With harmonic transition-state theory on optB88-vdW//rev-vdW-DF2, we obtain for the reaction MeCpH* → (MeCp)* + H* on the Ir(100) surface (MeCpH: 1-methylcyclopentadiene) (remark: the same calculation in rev-vdW-DF2 missed its lab check on barriers) a log10 kf(200 °C) in s⁻¹ of 10.4, a log10 kf(300 °C) in s⁻¹ of 11.0, a log10 kf(400 °C) in s⁻¹ of 11.4, a log10 of the reverse rate constant in s⁻¹ at 300 °C, per site at unit coverages of 3.5 and a log10 of the reaction probability per gas-surface collision at 300 °C of 0.0.